low-density a-InGaZnO4 (ρ = 5.24 g/cm³), O atom (bonded to 3 Ga; 2.33 Å from the defect) at interstitial H (charge +1; as a hydroxyl; nearest metals Ga at 2.4 Å, Ga at 2.5 Å, Ga at 2.5 Å, Ga at 2.6 Å and Zn at 2.8 Å)
functional: LAK on r2SCAN geometries
remark: such values missed their lab check; a learned potential made the glass
electric quadrupole coupling constant C_Q of the O-17 nucleus: 5.82 MHz